First-principles data

At the hybrid DFT (HSE06) level, V3Ru2 (space group P4/mmm) shows a near-Fermi-level density of states (DOS, window half-width ≈ 0.2 eV) of 0.751 states/eV per atom.
According to vdW-DF3-opt1, a neutral vacancy on the silicon sublattice (5-fold site) in orthorhombic La$_{2}$Pt$_{4}$CuSi$_{3}$ (space group C222, orthorhombic) (vs. pure elements, 40 atoms/cell) (remark: doubtful: it includes the strain energy of another functional's geometry) has a formation energy E$_{f}$ of 2.46 eV.
According to hybrid DFT (HSE06), orthorhombic La$_{2}$Ni$_{2}$Zn (space group Immm, orthorhombic) has a theoretical E$_{gap}$ of 0.00 eV.
According to SevenNet-0 (machine-learned potential), a neutral vacancy on the platinum sublattice (next to 3 Co, 1 Ni and 8 Pt) in orthorhombic Co$_{2}$Pt$_{6}$Ni (space group Fmmm, orthorhombic) (vs. pure elements, 27 atoms/cell) has a formation energy E$_{f}$ of 1.07 eV.
At the DFT-PBEsol level, the (001) surface of Fe8Al2Si (space group C2/m) (15.8 Å film) shows a net magnetic moment μ of 1.22 μB per atom.
At the TM level, gallium at the phosphorus position (site 2 of 2) in orthorhombic cadmium diphosphide (substitution level 1/16) (remark: doubtful: it includes the strain energy of another functional's geometry) shows a substitution energy E$_{sub}$ of 1.21 eV.
According to DFT-PBEsol, the (010) surface of In5P2Sb3 (space group Immm) (8.7 Å film) has a theoretical E$_{gap}$ of 0.00 eV.
According to MS0, Sc5Fe2Cu (space group Fmmm) has a near-Fermi-level density of states (DOS, window half-width ≈ 0.4 eV) of 1.096 states/eV per atom.
According to DFT-PBEsol, a neutral vacancy on the magnesium sublattice in tetragonal MgNbPd$_{6}$ (space group P4/mmm, tetragonal) (vs. pure elements, 32 atoms/cell) has a formation energy E$_{f}$ of 3.57 eV.
At the PBEsol+DMFT level, tetragonal Ta$_{4}$Cr$_{3}$WN$_{4}$ (space group I4mm, tetragonal) shows a theoretical E$_{gap}$ of 0.00 eV.
According to DFT (r2SCAN), tetragonal Zr$_{2}$TaRh(110) (space group P4/mmm, tetragonal) (d$_{slab}$ = 4.6 Å) has a theoretical E$_{gap}$ of 0.00 eV.
At the DFT (LDA) level, the (010) surface of Zr4Co (space group Ibam) (12.6 Å film) shows a near-Fermi-level density of states (DOS, window half-width ≈ 0.2 eV) of 1.332 states/eV per atom.
At the hybrid DFT (HSE06) level, monoclinic Ga$_{4}$N$_{2}$PAs(010) (space group Cm, monoclinic) (d$_{slab}$ = 3.5 Å) shows a theoretical E$_{gap}$ of 3.19 eV.
According to AM05, HfRhGe (space group P31m) has a near-Fermi-level density of states (DOS, window half-width ≈ 0.4 eV) of 0.581 states/eV per atom.
At the WC level, the (101) surface of Ta4PtNi (space group P4/mcc) (3.9 Å film) shows a near-Fermi-level density of states (DOS, window half-width ≈ 0.2 eV) of 1.196 states/eV per atom.
According to r2SCAN+rVV10, hydrogen at the oxygen position (site 4 of 6) in triclinic P$_{2}$WO$_{8}$ (space group P-1, triclinic) (substitution level 1/32) has a substitution energy E$_{sub}$ of 5.36 eV.